CuNiSr2, slab cut parallel to the (10-10) plane, around 7 Å in thickness, indices relative to the ordered structure's axes, outermost Cu exchanged for Co | HSE | E_vac − EF 2.81 eV
(111)-oriented NpCs2Br6 surface in Fm-3m, 19.0 Å thick film | GGA-PBEsol (remark: doubtful) | E_vac − EF 4.71 eV
(110)-oriented half-Heusler CuMgSb surface, 4.4 Å thick film | GGA-PBEsol | E_vac − EF 3.78 eV
Nb2PtSe6 in C2/m, nanosheet, 2-layer-thick film | BEEF-vdW | E_vac − EF 5.36 eV
(110)-oriented Co2ZrY surface in P4/mmm, 9.0 Å thick film | HSE | E_vac − EF 3.70 eV
(110)-oriented GaNiV surface in I4mm, 15.1 Å thick film | HSE | E_vac − EF 4.38 eV
(110)-oriented rock-salt tin arsenide surface in Fm-3m, 4.0 Å thick film | LDA (remark: doubtful) | E_vac − EF 5.02 eV
(100)-oriented Sn7Y3 surface in Cmmm, 4.4 Å thick film | r2SCAN+rVV10 | E_vac − EF 3.91 eV